HfO2 in Pca21, vacancy of Hf, net spin 0 μB at charge 0 and 1 μB at charge -1 | HSE06 (remark: the same atoms are lower as another defect; a lower electronic state was found; such energies were too low in their lab check) | vertical emission energy if radiative (electron capture at charge 0): 0.31 eV | vertical photoionization energy (hole release from charge 0): 5.77 eV